We ran r2SCAN+rVV10 on the reaction MoO2Cl* + H2 → MoHOCl(OH)* on hydroxylated monoclinic ZrO2(-111), with 4.5 bridging OH per nm², carrying the product of O-H* + MoO2Cl2 → O-MoO2Cl* + HCl (1.33 nm² cell) (remark: not checked against measurements; the precursor's own reaction is doubtful) and found that its barrier height measured from the adsorbed state is 1.72 eV, its energy of the transition state with respect to the separated reactants is 1.53 eV and its ΔE_rxn (separated reactants → adsorbed products) is 0.43 eV.
We ran DFT (r2SCAN) on the oxygen–phosphorus complex (O_N–P_Si) in β-Si3N4 (charge -2, on the N site with 3 Si at 1.73 Å) (remark: such values missed their lab check) and found that its N 1s EB(defective) − EB(pristine) in the initial-state picture for an atom 3.5 Å from the defect centre is -0.75 eV, its N 1s EB(defective) − EB(pristine) in the initial-state picture for an atom 4.1 Å from the defect centre is -0.69 eV, its initial-state N 1s ΔBE referenced to the defect-free host (1 atom, distance to defect center 4.2 Å, algebraic minimum over 2 nonequivalent sites at that distance) is -1.17 eV, its N 1s BE shift vs. defect-free bulk in the initial-state approximation (single atom 4.2 Å from the defect centre, higher-valued of 2 environments at this distance) is -0.73 eV and its N 1s EB(defective) − EB(pristine) in the initial-state picture for an atom 4.3 Å from the defect centre is -0.82 eV.
When molybdenum (110) surface, bare before adsorption, with 7.2 × 10¹⁴ Cl atoms/cm² adsorbed (0.84 nm² cell) is calculated with RPBE//r2SCAN+rVV10 (remark: r2SCAN+rVV10 missed its lab check on level shifts), the work function is 4.37 eV and the work function change relative to the unmodified surface is -0.02 eV.
We ran r2SCAN+rVV10 on Gd-substituted wurtzite GaN (16.7% cation-site substitution) ((0001) film at -1% biaxial strain, one quasi-random Ga40Gd8N48 cell) and found that its average Born effective charge of Ga perpendicular to the c axis is 2.67 e, its mean Z*33 of Ga (3 ∥ c) is 2.78 e, its average Born effective charge of Gd perpendicular to the c axis is 3.24 e, its mean Z*33 of Gd (3 ∥ c) is 3.47 e, its average Born effective charge of N perpendicular to the c axis is -2.76 e and its mean Z*33 of N (3 ∥ c) is -2.90 e.
When an O atom (bonded to 3 In at 2.02 to 2.32 Å) in amorphous In-Ga-Zn oxide (In:Ga:Zn = 2:2:1) (defect-free, quenched sample 3) is calculated with r2SCAN with semicore states (remark: such values missed their lab check; a learned potential made the glass), the nuclear quadrupole coupling constant C_Q of ¹⁷O is 4.48 MHz.
When a shorted capacitor of polar (Pca21) Hf0.5Zr0.5O2 (001) between Ti-ended TiN(111) electrodes (8 cation planes thick, ordered alloy, rock-salt TiN strained to fit the film, abrupt single-domain model, polarization counted from cubic fluorite, with 1/2 N added for each outermost cation at its top interface, at the top electrode) is calculated with PBEsol with a finer k-mesh on r2SCAN+rVV10 geometries (remark: the same calculation in r2SCAN+rVV10 missed its lab check; a band edge is near the Fermi level in r2SCAN+rVV10, so carriers may spill into the film; includes any change in the interface's bonding), the change in the interfacial barrier EC − EF on ferroelectric switching (P away from minus toward the electrode) is 0.68 eV.
When the gas-phase reaction Ru(cyclo[CHCHCHCHN])(EtCp) + Si(OH)4 → Ru(cyclo[CHCHCHCHN])(OSi(OH)3) + EtCpH (second reactant: a molecular model of a silanol, in a model with no Si-H; surface modeled: silica; EtCpH: 1-ethylcyclopentadiene) is calculated with ωB97X-D3(BJ), the d(H–C) of the new bond in the second product is 1.11 angstrom and the second-product Mayer bond order for the newly created H–C bond is 0.92.
We ran rev-vdW-DF2 on free-standing hexagonal BN monolayer with one B atom replaced by Cu (remark: depends on the cell's size; a lower bound, as the guest's own compounds aren't counted; not checked against measurements) and found that its formation energy of the neutral defect under B-rich conditions, with μ_Cu referenced to fcc Cu is 7.48 eV and its formation energy of the neutral defect under N-rich conditions, with μ_Cu referenced to fcc Cu is 4.93 eV.